DFT results

Task: estimate the r²SCAN result for Ir replacing Al in cubic NbAlSr2O6 [Fm-3m] (1 in 4) (remark: doubtful).
Answer: substitutional energy 6.86 eV

Task: estimate the r2SCAN+rVV10 result for Pd substituting for V in scheelite-type YVO4 [I41/a] (1 in 8).
Answer: substitutional energy 10.82 eV

Q: What does LDA give for Si replacing In in rhombohedral Ga5InP6 [R3] (1 in 4) (remark: doubtful: it includes the strain energy of another functional's geometry)?
A: The substitutional energy is 0.80 eV.

Task: estimate the r2SCAN+SOC result for Nb replacing Sc in hexagonal InCuSc [P63/mmc] (1 in 12) (remark: doubtful: it includes the strain energy of another functional's geometry).
Answer: substitutional energy 1.24 eV

Q: What does r2SCAN+D3(BJ)-ATM+SOC give for Sc substituting for Hf in Ba2LaHfO6 [C2/m] (1 in 4) (remark: doubtful: it includes the strain energy of another functional's geometry)?
A: The substitutional energy is 3.30 eV.

Q: What does SOGGA11 give for Pt replacing Ni (8-fold site) in rhombohedral Ni4Ti3 [R-3] (1 in 16) (remark: doubtful: it includes the strain energy of another functional's geometry)?
A: The substitutional energy is -1.15 eV.

Task: estimate the TM result for N substituting for C in Hf2PbC [P63/mmc] (1 in 8) (remark: doubtful: it includes the strain energy of another functional's geometry).
Answer: substitutional energy -1.09 eV

Task: estimate the BLYP result for Ru replacing Ir in trigonal IrGe4 [P3121] (1 in 6) (remark: doubtful: it includes the strain energy of another functional's geometry).
Answer: substitutional energy 0.42 eV